DFT results

According to HSE06 on r²SCAN geometries, a Zn atom (bonded to 4 O; 3.58 Å from the defect) at interstitial H (charge -1; as a hydroxyl; nearest metals Zn at 2.5 Å, In at 2.6 Å, In at 2.7 Å, Zn at 2.8 Å and In at 2.8 Å) in a-InZnO (In:Zn = 1:1) (remark: such values missed their lab check; a learned potential made the glass; it may ionize in a larger cell; metals trap two of the electrons, and in HSE06 such forms are almost never as stable as charge +1; includes a lasting rearrangement of the glass) has a ⁶⁷Zn quadrupolar coupling constant C_Q of 26.6 MHz.
According to scalar-relativistic r²SCAN, a neutral Mg atom interacting with a neutral Cs atom in vacuum (lowest electronic state found, relative to the separate atoms) (remark: not checked against measurements) has an energy relative to the separated atoms at R = 0.2 Å of 11411.0 eV, an energy relative to the separated atoms at R = 0.25 Å of 7045.2 eV, an energy relative to the separated atoms at R = 0.3 Å of 4694.1 eV, an energy relative to the separated atoms at R = 0.35 Å of 3254.4 eV, an energy relative to the separated atoms at R = 0.4 Å of 2298.1 eV and an energy relative to the separated atoms at R = 0.45 Å of 1666.6 eV.
At the transition-state theory on optB88-vdW//r²SCAN+rVV10 (no better than guessing on published processes) level, the initial uptake of tetrakis(dimethylamido)titanium after the inhibitor bis(dimethylamino)dimethylsilane (100 Pa; a layer with a one-molecule gap in each cell wherever it stays) on bare Ru(0001) versus amorphous Si3N4 with 4.3 NH2 and 4.3 NH per nm² (precursor at 10 Pa) (remark: r2SCAN+rVV10 missed its lab check on sticking probabilities; first steps on ideal surfaces, not a film's selectivity; one patch of a glass that a learned potential made; the slab has a lower form; this approach missed its lab check on selectivity; uptake on Ru(0001) may be too high) shows a log10 of the uptake selectivity for Ru(0001) over Si$_{3}$N$_{4}$ (ratio of rates) at 150 °C of -1.1, a log10 of the uptake selectivity for Ru(0001) over Si$_{3}$N$_{4}$ (ratio of rates) at 250 °C of -1.4 and a log10 of the uptake selectivity for Ru(0001) over Si$_{3}$N$_{4}$ (ratio of rates) at 350 °C of -1.6.
At the r2SCAN meta-GGA level, a Ga atom (bonded to 4 O; 3.76 Å from the defect) at an O vacancy holding one H (charge +1; as H on metal; the missing O was bonded to 3 Ga; nearest metals Ga at 1.7 Å, Ga at 1.8 Å, Ga at 2.4 Å, Ga at 3.0 Å and Ga at 3.1 Å) in Ga$_{2}$O$_{3}$ (amorphous) (remark: such values missed their lab check; a learned potential made the glass; includes a lasting rearrangement of the glass) shows a gallium-71 quadrupolar coupling C_Q of 18.5 MHz and an electric-field-gradient (EFG) asymmetry η of 0.37.
At the rev-vdW-DF2//r²SCAN+rVV10 level, the reaction Hf(MeCp)2Me(OMe) → Hf(MeCp)2(OMe)* + Me* (Hf(MeCp)2Me(OMe) = methoxo(methyl)bis(methylcyclopentadienyl)hafnium) on a-WO$_{3}$ with 4.1 OH/nm² (W native oxide model) (1.46 nm² cell) (remark: r2SCAN+rVV10 missed its lab check on barriers; a lower path may exist; one patch of a glass that a learned potential made) shows an activation barrier from the adsorbed state of 1.28 eV and a transition-state level, with the zero of energy at the separated reactants of 0.11 eV.
According to scalar-relativistic r²SCAN, a neutral Li atom interacting with a neutral Mg atom in vacuum (lowest electronic state found) has a HOMO level at 0.6 Å separation of -3.62 eV, a HOMO level at 0.7 Å separation of -3.73 eV, a HOMO level at 0.8 Å separation of -3.84 eV, a HOMO level at 0.9 Å separation of -3.90 eV, a HOMO level at 1 Å separation of -3.90 eV and a HOMO level at 1.1 Å separation of -3.85 eV.
According to r²SCAN+rVV10//rev-vdW-DF2, the reaction chain-C6* → CCCCC* + C* on Al/Ni-terminated NiAl(110) (chain-C6: a chain of bare carbon atoms) (remark: the same calculation in rev-vdW-DF2 missed its lab check) has an intrinsic activation energy of the surface step, from the adsorbed reactant of 1.45 eV.
According to rev-vdW-DF2, CH$_{2}$C(CH$_{2}$)NH adsorbed on Al-terminated theta-CuAl$_{2}$(001) (remark: the surface itself rearranges) has a Bader charge on the adsorbate (net) of -1.60 e, a ΔΦ$_{ads}$ at an area of 1.46 nm² per adsorbate of -0.23 eV and a highest harmonic wavenumber of the adsorbate of 3327 cm⁻¹.
According to HSE06 on r²SCAN+rVV10 geometries, P42/nmc tetragonal HfO$_{2}$:N (9.38% of anion sites) with charge-compensating V_O (4.69% of O sites) (stress-free, Hf32O55N6 cell) (remark: the same calculation in r2SCAN+rVV10 missed its lab check) has a ΔE relative to the polar Pca2_1 phase of -9.8 meV per formula unit.
At the rev-vdW-DF2//PBE0-D3(BJ) level, the gas-phase reaction AlH2(CH3CH(CH3)O) → AlH3 + CH3C(CH3)O (remark: the same calculation in ωB97M-V missed its lab check) shows a ΔH$_{rxn}$ at 298 K of 177.1 kJ mol⁻¹.
According to RPBE//r²SCAN+rVV10, the removal of one surface atom as ZnF2(g) on initially bare amorphous InGaZnO4, after adsorbing 6.0 HF per nm² (1.16 nm² cell) (remark: not checked against measurements; a rebuilt layer, which a real surface needn't reach; an upper bound; one patch of a glass that a learned potential made) has an energy required for removal at the least strongly held site found, any ligands being taken from the surface of 2.78 eV.
At the RPBE ΔSCF on r²SCAN+rVV10 geometries level, an O atom (bonded to C, and to Si of the surface) of intact adsorbed COS on bare CoSi2(111), ending in a Si-Co-Si trilayer (coverage 0.91 per nm²) (remark: its lab check passed, but had no case like this; at best metastable, as a reacted form is lower) shows an O 1s binding energy (referenced to the Fermi level, calibrated to one measured line) of 531.58 eV.
According to scalar-relativistic r²SCAN, a system of two uncharged In atoms in free space (lowest electronic state found) has an energy difference ΔE between the second-lowest and lowest electronic configurations found at a separation of 2 Å of 0.91 eV, an energy difference ΔE between the second-lowest and lowest electronic configurations found at a separation of 2.2 Å of 0.86 eV, an energy difference ΔE between the second-lowest and lowest electronic configurations found at a separation of 2.4 Å of 0.57 eV and an energy difference ΔE between the second-lowest and lowest electronic configurations found at a separation of 2.6 Å of 0.22 eV.
At the HSE06-D3(BJ)//r²SCAN+rVV10 level, HfCl4 adsorbed on a full inhibitor layer of butylphosphonic acid (bound by BuPO3H2 + OH* → PC4H10O3* + H2O; 3.4 per nm²), less one molecule per cell, on non-crystalline TiO$_{2}$ with 4.1 surface OH groups per square nanometer (1.46 nm² cell) (remark: not checked against measurements; a better pose may have been missed; one patch of a glass that a learned potential made; the reference layer relaxed to a lower form) shows a molecular adsorption energy (negative if bound) of -1.44 eV.
According to HSE06 hybrid DFT, nitrogen incorporated in place of oxygen in an amorphous oxide of In, Ga and Zn in the atomic ratio 2:3:1 (at an O site originally bonded to Ga at 1.87 Å, In at 2.12 Å, In at 2.14 Å) (remark: a learned potential made the glass; not checked against measurements, and a related check on crystals missed; a single hole may be bound too weakly; one site in one model) has a donor ionization energy (+1/0) of 0.60 eV, a (0/-1) defect level below the bottom of the conduction band of 0.79 eV, a (+1/0) defect level above the top of the valence band of 2.06 eV and an acceptor ionization energy (0/-1) of 1.88 eV.
According to RPBE//rev-vdW-DF2, the loss of one H atom from adsorbed CCHCHCHCHC to the Ir(111) surface, leaving CCHCHCHCC* and H*, at an oxygen precoverage of 5.8 atoms per nm² (1.03 nm² cell) (remark: not checked against measurements) has a surface reaction energy ΔE, each adsorbate in its own cell of 0.59 eV.
At the transition-state theory on rev-vdW-DF2//r²SCAN+rVV10 level, the reaction O-H* + Zr(NMe2)4 → O-Zr(NMe2)3* + HNMe2 (Zr(NMe2)4 = tetrakis(dimethylamido)zirconium) at a full inhibitor layer of acetic acid (bound by AcOH + OH* → C2H3O2* + H2O; 3.4 per nm²), less one molecule per cell, on amorphous SiO2 with 4.1 OH per nm² (1.45 nm² cell, gas at 10 Pa) (remark: not checked against measurements; one patch of a glass that a learned potential made; the slab has a lower form; with estimated vibrations) shows an Arrhenius activation energy for desorption of the gaseous product at 250 °C of 0.63 eV and a log10 k$_{des}$ (k$_{des}$ in s⁻¹) for the gaseous product at 250 °C of 11.3.
According to r²SCAN+rVV10, NF$_{3}$(ads) on clean Ru(0001) (coverage 0.99 per nm², intact) (remark: at best metastable, as a reacted form is lower in r2SCAN+rVV10) has a Bader charge on the adsorbate (net, positive for electron loss) of -0.22 e and a work function change upon adsorption of -0.12 eV.
At the PBE0-D3(BJ) on r²SCAN+rVV10 geometries level, the reaction La-O + H2O → La-OH + H-O of one molecule with one La-O bond in amorphous La2Si2O7 (mean over 3 typical bonds) (remark: barely checked against measurements; a learned potential made the glass; probably about 0.2 eV too low, to judge by coupled cluster on molecules; the search is unsure in glasses with a metal; many such bonds gave no path; at some sites the attacked bond doesn't fully break; at some sites a higher saddle may lie on the way) shows a reaction barrier measured from the free molecule and the empty glass of 0.25 eV.
According to harmonic transition-state theory on rev-vdW-DF2, the reaction CH3NC* + O* → CH2NC* + OH* on W(110) (remark: this method missed its lab check on barriers) has a log₁₀(k$_{1}$/s⁻¹), forward step, per site with θ = 1 for each adsorbed reactant, T = 200 °C of -5.6, a log₁₀(k$_{1}$/s⁻¹), forward step, per site with θ = 1 for each adsorbed reactant, T = 300 °C of -2.4, a log₁₀(k$_{1}$/s⁻¹), forward step, per site with θ = 1 for each adsorbed reactant, T = 400 °C of -0.2 and a log10 of the reverse rate coefficient in s⁻¹ per surface site at 300 °C, for unit coverages of the reacting species of 9.2.
At the r²SCAN with HSE06 band edges level, Ru on B's site in Al7BN8 in Cm (an ordered alloy, in the growth that favours it most, with chemical potentials relative to the elements of 0 eV for Ru and -1.72 eV for B) (remark: the host itself is unstable; the chemical potentials are unsure; not converged with the cell's size; not checked against measurements) shows a formation energy at the VBM for charge state +2 of -1.51 eV, a formation energy at the VBM for charge state +1 of -0.61 eV, a formation energy at the VBM for charge state 0 of 1.81 eV, a formation energy at the VBM for charge state -1 of 4.87 eV, a formation energy at the VBM for charge state -2 of 8.98 eV and a formation energy at the VBM for charge state -3 of 14.22 eV.
At the DFT (PBEsol) level, indium-doped TiO$_{2}$ anatase (2 In in place of titanium and 1 vacant oxygen site in 24 formula units) (lowest arrangement found, stress-free, space group Pmm2, the ideal anatase cell's axes a ≤ b) (remark: the same calculation in PBEsol on the r2SCAN+rVV10 structure missed its lab check) shows an optical relative permittivity parallel to a of 6.52, an electronic dielectric constant ε$_{∞}$ along b of 6.19 and a c-axis electronic dielectric constant of 5.95.
According to PW6B95-D3(BJ)//ωB97X-D3(BJ), gaseous MnCp2 (remark: a ground state's spin is unsure) has an energy of the doublet relative to the sextet of 16.5 kJ/mol.
At the CCSD(T)//ωB97X-D3(BJ) level, the gas-phase dissociation SnH2 → SnH + H (remark: not checked against measurements) shows a bond dissociation energy D_0 of 2.58 eV.